We ran revPBE+D3 on gamma'-MoC (space group P63/mmc) and found that its enthalpy of formation is 0.04 eV/atom. In the lab, MoC (simple hexagonal, P-6m2) shows a formation enthalpy of -8.4 kJ/mol (298 K).
When full-Heusler Ru2HfSn is calculated with optB86b-vdW, the mean atomic volume is 16.4 Å³/atom.
When ZrS3 (space group P21/m) is calculated with BLYP (remark: it relaxed far from the starting structure; the highest of several in any direction), the LO phonon frequency at Γ is 500 cm-1.
When ZrSe3 (zirconium triselenide) (space group P21/m) is calculated with r²SCAN, the enthalpy of formation is -1.24 eV/atom.